First-principles data

compound & symmetry & functional & result \\
\hline
monoclinic BaCaCoN$_2$ & C2/m, monoclinic & DFT (r2SCAN) & density 4.60 g/cm³; energy above competing phases 55 meV/atom; cohesive energy 4.35 eV/atom \\
Cu5ZnP & P4/mmm & G0W0@r2SCAN & lifetime of electrons at 2 eV by G0W0 10.6 fs; inelastic mean free path of electrons at 2 eV by G0W0 9.5 nm; inelastic mean free path of electrons at 5 eV by G0W0 3.2 nm; lifetime of holes at 2 eV by G0W0 12.3 fs; inelastic mean free path of holes at 2 eV by G0W0 2.8 nm \\